Calculated properties

## rhombohedral NaInSe2 (R-3m), (10-17) surface plane
r2SCAN meta-GGA results
surface energy σ: 0.35 J m-2

## tetragonal BeCdSn2Sb4 (I-42m), (1 0 2) surface plane
r²SCAN+rVV10 results
surface energy σ: 0.66 J m-2

## monoclinic Zr4C2O (C2/m), (1 0 1) surface plane
r2SCAN meta-GGA results
surface energy σ: 1.91 J m-2

## orthorhombic Mo3Mn3B8 (Pmm2), (1 1 2) surface plane
r2SCAN meta-GGA results
surface energy σ: 2.03 J m-2

## ScHf2Ga3 (Imm2), (001) surface
r2SCAN meta-GGA results
surface energy σ: 1.30 J m-2

## monoclinic Ru2O5 (C2/c), (3 0 1) surface plane
r2SCAN meta-GGA results
surface energy σ: 1.14 J m-2

## triclinic CsSbAsS4 (P-1), (2 1 0) surface plane
r²SCAN+rVV10 results
surface energy σ: 0.30 J m-2

## orthorhombic K3In4Bi4 (Immm), (1 0 3) surface plane
r²SCAN+rVV10 results
surface energy σ: 0.43 J m-2

## Sc3Cu4Si4 (Immm), (114) surface
r2SCAN meta-GGA results
surface energy σ: 1.72 J m-2

## monoclinic K3LiIrO4 (C2/c), (0 1 0) surface plane
r2SCAN meta-GGA results
surface energy σ: 0.34 J m-2

## hexagonal Hf9W4Co (P63/mmc), (10-11) surface plane, no spin
r2SCAN meta-GGA results
surface energy σ: 2.39 J m-2

## orthorhombic BT2 (Pnma), (0 1 0) surface plane
r2SCAN meta-GGA results
surface energy σ: 0.84 J m-2